{"formula": "near-interface O vacancy in GeO2/Ge(111)", "case": "interface 1, depth 1.4 Å into a-GeO2, 2 germanium neighbors", "xc": "TASK", "remark": "one site in one model; one charge is only metastable; the same calculation in HSE06 missed its lab check", "+2/0 CTL with respect to the VBM of Ge [eV]": -1.18}